Calculated properties

- B1 magnesia, Fe dopant on a Mg site, charge -1, spin 3/2, about D2h symmetry, nucleus: Mg with 6 O at 2.01 to 2.11 Å, 4.23 Å from the atom with the most spin, mean of 2 alike: r2SCAN on HSE06 geometries (remark: the isotropic part lacks core polarization) isotropic ²⁵Mg hyperfine coupling a -0.71 MHz, axial ²⁵Mg hyperfine coupling b (A∥ = a + 2b) -0.10 MHz
- 4H-carborundum, pair made of a Si-on-C antisite defect and a Mg dopant on a Si site, 4H polytype, charge -1, spin 1/2, on the quasi-cubic site of C and the quasi-cubic site of Si, about C3v symmetry, nucleus: Mg with 4 C at 2.03 to 2.41 Å and 4 Si at 2.40 to 2.64 Å, part of the defect, 2.4 Å from the atom with the most spin: r2SCAN on HSE06 geometries (remark: the isotropic part lacks core polarization) isotropic ²⁵Mg hyperfine coupling a 1.85 MHz, axial ²⁵Mg hyperfine coupling b (A∥ = a + 2b) -2.60 MHz